We ran DFT (r2SCAN) on an O atom (bonded to 1 In and 3 Zn; 3.68 Å from the defect) at an O vacancy (charge +2; the missing O was bonded to 3 In; nearest metals In at 2.3 Å, In at 2.5 Å, In at 3.0 Å, In at 3.2 Å and In at 3.3 Å) in amorphous In-Ga-Zn oxide (In:Ga:Zn = 5:1:6) (remark: not checked against measurements; a learned potential made the glass; includes a lasting rearrangement of the glass; without the cell's charged background, about 0.2 eV higher per unit of positive charge; with the core hole its sign may differ) and found that its initial-state O 1s core-level binding energy shift relative to the O average in the defect-free film is 0.45 eV and its initial-state chemical shift of the O 1s XPS binding energy from the same atom's defect-free value is -0.04 eV.
We ran DFT (r2SCAN) on an O atom (bonded to 3 Ga; to 2 Ga and 1 Zn without the defect; 2.62 Å from the defect) at interstitial H (charge -1; as a hydroxyl; nearest metals Ga at 2.5 Å, Ga at 2.6 Å, Ga at 2.6 Å, Ga at 2.7 Å and Ga at 2.8 Å) in amorphous GaZnO_x (Ga/Zn = 5/1) (remark: not checked against measurements; a learned potential made the glass; metals trap two of the electrons, and in HSE06 such forms are almost never as stable as charge +1; without the cell's charged background, about 0.2 eV higher per unit of positive charge; with the core hole its sign may differ) and found that its initial-state O 1s core-level binding energy shift relative to the O average in the defect-free film is -0.07 eV and its initial-state chemical shift of the O 1s XPS binding energy from the same atom's defect-free value is 0.35 eV.
We ran DFT (r2SCAN) on an O atom (bonded to 2 In and 1 Ga; 3.27 Å from the defect) at an O vacancy holding one H (charge -1; as H on metal; the missing O was bonded to 2 Ga and 1 Zn; nearest metals Ga at 1.6 Å, Zn at 1.6 Å, Ga at 1.9 Å, Zn at 3.6 Å and Ga at 3.8 Å) in amorphous InGaZnO₄ (remark: not checked against measurements; a learned potential made the glass; metals trap two of the electrons, and in HSE06 such forms are almost never as stable as charge +1; includes a lasting rearrangement of the glass; without the cell's charged background, about 0.2 eV higher per unit of positive charge; with the core hole its sign may differ) and found that its initial-state O 1s core-level binding energy shift relative to the O average in the defect-free film is -0.67 eV and its initial-state chemical shift of the O 1s XPS binding energy from the same atom's defect-free value is 0.12 eV.
We ran DFT (r2SCAN) on an O atom (bonded to 1 Ga and 3 Zn; 2.96 Å from the defect) at an O vacancy holding one H (charge -1; as H on metal; the missing O was bonded to 1 Ga and 3 Zn; nearest metals Ga at 1.8 Å, Zn at 1.9 Å, Zn at 2.2 Å, Zn at 2.6 Å and Zn at 3.3 Å) in amorphous InGaZnO_x (In/Ga/Zn molar ratio 1/3/6) (remark: not checked against measurements; a learned potential made the glass; metals trap two of the electrons, and in HSE06 such forms are almost never as stable as charge +1; without the cell's charged background, about 0.2 eV higher per unit of positive charge; with the core hole its sign may differ) and found that its initial-state O 1s core-level binding energy shift relative to the O average in the defect-free film is 0.52 eV and its initial-state chemical shift of the O 1s XPS binding energy from the same atom's defect-free value is 0.33 eV.
We ran DFT (r2SCAN) on an O atom (bonded to 3 In; 3.39 Å from the defect) at an O vacancy holding one H (charge -1; as H on metal; the missing O was bonded to 1 In, 1 Ga and 2 Zn; nearest metals Zn at 1.9 Å, Zn at 1.9 Å, In at 2.5 Å, Ga at 2.9 Å and In at 3.4 Å) in amorphous InGaZnO_x (In/Ga/Zn molar ratio 1/1/2) (remark: not checked against measurements; a learned potential made the glass; it may ionize in a larger cell; metals trap two of the electrons, and in HSE06 such forms are almost never as stable as charge +1; includes a lasting rearrangement of the glass; without the cell's charged background, about 0.2 eV higher per unit of positive charge; with the core hole its sign may differ) and found that its initial-state O 1s core-level binding energy shift relative to the O average in the defect-free film is -0.57 eV and its initial-state chemical shift of the O 1s XPS binding energy from the same atom's defect-free value is -0.30 eV.
We ran DFT (r2SCAN) on an O atom (neighbours Ga at 1.82 Å (which has 4 O), In at 2.06 Å (5 O), In at 2.15 Å (5 O)) in amorphous InGaZnO_x (In/Ga/Zn molar ratio 4/2/3) (undefected host, quenched structure no. 4) (remark: not checked against measurements; a learned potential made the glass) and found that its initial-state O 1s core-level binding energy shift relative to the O average in the defect-free film is -0.02 eV.
We ran DFT (r2SCAN) on an O atom (bonded to 4 Zn; 2.98 Å from the defect) at an O vacancy (charge +2; the missing O was bonded to 1 In and 4 Zn; nearest metals Zn at 2.0 Å, Zn at 2.0 Å, In at 2.3 Å, Zn at 2.8 Å and Zn at 2.9 Å) in amorphous InZnO_x (In/Zn = 1/3) (remark: not checked against measurements; a learned potential made the glass; without the cell's charged background, about 0.2 eV higher per unit of positive charge; with the core hole its sign may differ) and found that its initial-state O 1s core-level binding energy shift relative to the O average in the defect-free film is 0.36 eV and its initial-state chemical shift of the O 1s XPS binding energy from the same atom's defect-free value is -0.04 eV.
We ran DFT (r2SCAN) on an O atom (bonded to 2 In, 1 Ga and 1 Zn; 3.88 Å from the defect) at interstitial H (charge -1; as H on metal; nearest metals Zn at 1.6 Å, Ga at 2.2 Å, Zn at 2.7 Å, Ga at 2.9 Å and In at 3.0 Å) in amorphous InGaZnO_x (In/Ga/Zn molar ratio 1/3/2) (remark: not checked against measurements; a learned potential made the glass; usually not the lowest form at this charge; without the cell's charged background, about 0.2 eV higher per unit of positive charge; with the core hole its sign may differ) and found that its initial-state O 1s core-level binding energy shift relative to the O average in the defect-free film is 0.42 eV and its initial-state chemical shift of the O 1s XPS binding energy from the same atom's defect-free value is 0.01 eV.